According to MACE-MPA-0+D3(BJ) (machine-learned potential), Li₂NaN₃C₃O₃ (space group Cm, #8) has a highest zone-centre vibration of the computed cell of 2269 cm⁻¹ and an energy of mixing from NaNCO and LiNCO in the R3m structure of 1.195 meV/atom.

According to PET-MAD-S 1.6 (machine-learned potential), InAlB₂N₄ (space group Cm, #8) has a highest zone-centre vibration of the computed cell of 1217 cm⁻¹.

At the MACE-MPA-0 (machine-learned potential) level, Y3LuAl2O9 (space group P31m) shows a highest zone-centre vibration of the computed cell of 693.7 cm⁻¹.

At the PBE level, GaAlLa₂O₆ (space group R-3, #148) shows a highest zone-centre vibration of the computed cell of 698.5 cm⁻¹, an energy of mixing from LaAlO3 and LaGaO3 in the R-3c structure of 4.082 meV/atom, a shear modulus (Hill average) of 78.10 GPa and a Young's modulus (Hill average) of 203.3 GPa.

According to LDA, AlIn2GaAs4 (space group P-42m) has a highest zone-centre vibration of the computed cell of 343.7 cm⁻¹ and an energy of mixing from In3GaAs4 and Al3GaAs4 in the P-43m structure of 6.108 meV/atom.

At the r²SCAN level, Al₂GaInAsSb₃ (space group Pm, #6) shows a highest zone-centre vibration of the computed cell of 322.2 cm⁻¹ and an energy of mixing from Ga2Al2AsSb3 and In2Al2AsSb3 in the Pm structure of 6.485 meV/atom.

According to r²SCAN, SiC3 (space group P-4m2) has a highest zone-centre vibration of the computed cell of 1066 cm⁻¹.

At the PBEsol+D3 level, GaAl₃P₄ (space group P-43m, #215) shows a highest zone-centre vibration of the computed cell of 441.4 cm⁻¹ and an energy of mixing from GaP and AlP in the F-43m structure of 2.058 meV/atom.

At the GFN1-xTB (tight binding) level, Al₈P₆SbAs (space group R3m, #160) shows a highest zone-centre vibration of the computed cell of 467.7 cm⁻¹.

According to PET-OMat-S (machine-learned potential), PbSn₃SSe₂Te (space group Pmmm, #47) has a highest zone-centre vibration of the computed cell of 145.0 cm⁻¹.

At the PBE level, TiHfSrBaO₆ (space group I-4, #82) shows a highest zone-centre vibration of the computed cell of 780.4 cm⁻¹.

According to MACE-MPA-0 (machine-learned potential), Ta₂ScLaO₈ (space group C2, #5) has a highest zone-centre vibration of the computed cell of 766.4 cm⁻¹.

According to MACE-MPA-0 (machine-learned potential), TlAg3 (space group Fm-3m) has a highest zone-centre vibration of the computed cell of 105.1 cm⁻¹.

At the rigid-ion Morse (force field) level, SnGeSi4O12 (space group C222) shows a highest zone-centre vibration of the computed cell of 1091 cm⁻¹.

According to r²SCAN, SiGe₃ (space group P-4m2, #115) has a highest zone-centre vibration of the computed cell of 404.9 cm⁻¹ and an energy of mixing from Si and Ge in the Fd-3m structure of 13.19 meV/atom.

At the PET-MAD-S 1.6 (machine-learned potential) level, CdZnTe₂ (space group P-4m2, #115) shows a highest zone-centre vibration of the computed cell of 172.5 cm⁻¹ and an energy of mixing from CdTe and ZnTe in the F-43m structure of 10.09 meV/atom.

At the r²SCAN level, InAlN₂ (space group P-4m2, #115) shows a highest zone-centre vibration of the computed cell of 664.4 cm⁻¹ and an energy of mixing from InN and AlN in the F-43m structure of 63.92 meV/atom.

According to LDA, GaAl₂B₃N₃P₃ (space group P-62m, #189) has a highest zone-centre vibration of the computed cell of 1018 cm⁻¹ and an energy of mixing from AlBNP and GaBNP in the P-6m2 structure of -1.331 meV/atom.

At the SevenNet-l3i5 (machine-learned potential) level, PtCuTeS (space group I-4m2) shows a highest zone-centre vibration of the computed cell of 306.4 cm⁻¹.

According to revPBE+D3(BJ), an isolated sheet of aluminium nitride has a highest zone-centre vibration of the computed cell of 906.1 cm⁻¹.

At the CHGNet 0.3.0 (machine-learned potential) level, SiGe₇ (space group P-43m, #215) shows a highest zone-centre vibration of the computed cell of 213.2 cm⁻¹ and an energy of mixing from Ge and Si in the Fd-3m structure of -6.995 meV/atom.

According to PET-OMat-S (machine-learned potential), Ti₃ScN₄ (space group Pm-3m, #221) has a highest zone-centre vibration of the computed cell of 612.8 cm⁻¹ and an energy of mixing from ScN and TiN in the Fm-3m structure of 24.56 meV/atom.

According to PET-OMat-S (machine-learned potential), AgAu3 (space group P-3m1) has a highest zone-centre vibration of the computed cell of 148.4 cm⁻¹ and an energy of mixing from Au and Ag in the P63/mmc structure of -30.27 meV/atom.

At the SevenNet-l3i5+D3(BJ) (machine-learned potential) level, cubic aluminum monophosphide shows a highest zone-centre vibration of the computed cell of 408.8 cm⁻¹.

According to SevenNet-l3i5 (machine-learned potential), Ta₂GaAlSr₄O₁₂ (space group P4/m, #83) has a highest zone-centre vibration of the computed cell of 856.1 cm⁻¹ and an energy of mixing from Sr2GaTaO6 and Sr2AlTaO6 in the P4/mcc structure of 0.373 meV/atom.

At the PBE+D3(BJ) level, MoCrO₆ (space group Pm, #6) shows a highest zone-centre vibration of the computed cell of 1047 cm⁻¹.

At the LDA level, Y4P2Se3 (space group P-6m2) shows a highest zone-centre vibration of the computed cell of 263.9 cm⁻¹.

At the r²SCAN level, Cs2PtCl5F (space group I4mm) shows a highest zone-centre vibration of the computed cell of 518.8 cm⁻¹ and an energy of mixing from Cs2PtF6 and Cs2PtCl6 in the Fm-3m structure of 15.87 meV/atom.

At the r²SCAN level, CuAu-ordered Ga₂PAs shows a highest zone-centre vibration of the computed cell of 355.0 cm⁻¹.

At the MACE-MPA-0 (machine-learned potential) level, FeRuPbSrO₆ (space group F-43m, #216) shows a highest zone-centre vibration of the computed cell of 696.0 cm⁻¹.

At the GFN1-xTB (tight binding) level, diamond (carbon) shows a highest zone-centre vibration of the computed cell of 1320 cm⁻¹.

According to SevenNet-l3i5 (machine-learned potential), SnTi₂O₆ (space group C222, #21) has a highest zone-centre vibration of the computed cell of 943.7 cm⁻¹.